First-principles data

1. Sn₂Ni₃Sb₂ in C2/m, (001) facet, d_slab = 10.4 Å: DFT (PBE) mean distance to the nearest neighbour 2.579 Å, distance between the film's outermost nuclei 8.469 Å, shortest distance between two atoms 2.484 Å
2. GeSiO4 in P21, (100) surface, 4.4 Å film: RPBE ionization potential 7.85 eV